First-principles data

Q: What does r2SCAN give for Al4BNPAs3 [Cm] (remark: without LO-TO splitting)?
A: The highest zone-center phonon is 749 cm⁻¹.

Q: What does r²SCAN+rVV10 give for AgAlSnTe4 [I-4]?
A: The volume is 33.0 Å³ per atom.

Task: estimate the PBEsol result for ordered InP0.75As0.25 [P3m1].
Answer: elastic constant C33 124.5 GPa, elastic constant C44 24.83 GPa, Poisson's ratio (Hill average) 0.295, Vickers hardness (empirical estimate) 4.559 GPa, longitudinal speed of sound in a polycrystal 4.561 km/s and transverse speed of sound in a polycrystal 2.458 km/s

Q: What does r2SCAN give for Cs2Na2Mg4As3P [I4mm]?
A: The lowest optical phonon at the zone centre (negative if imaginary) is 56.38 cm⁻¹, the mean electronic relative permittivity is 6.066 and the long-wavelength refractive index (mean over directions) is 2.463.